Computed values

Compound & Case & Theory & Remark & Result \\
\hline
gas-phase dissociative ionization e⁻ + BCl(OMe) → B(OMe) + Cl⁺ + 2 e⁻ & - & B2GP-PLYP-D3(BJ)//ωB97X-D3(BJ) & not checked against measurements & thermochemical threshold at 0 K 16.05 eV \\
AlN(10-10) fully covered with Al–NH$_{2}$ and N–H groups (one adsorbate per top-layer Al or N) & band of the Al-N stretch of NH2 bonded to Al (mixed with the motion of the slab's own bonds; one mode per cell) at the reacting site after the step N-H* + Hf(NMe2)4 → N-Hf(NMe2)3* + HNMe2, 0.9 nm² cell & rev-vdW-DF2 & the product may have lower forms & average length of the bonds undergoing the stretching vibration 1.843 Å \\
HCOOH* → HCOO* + H* on Mo(110) precovered with 10.7 F/nm² & 1.12 nm² cell & RPBE//rev-vdW-DF2 & not checked against measurements; the layer rearranges into a higher form than its reference, and a lower one may exist; the layer has a lower arrangement that the search missed & reaction energy for separately adsorbed reactants and products -0.99 eV \\
vacancy of W in free-standing monolayer WSSe (Janus 2H) & - & r2SCAN+rVV10 & not checked against measurements & formation enthalpy of the neutral defect with respect to bcc W 5.95 eV \\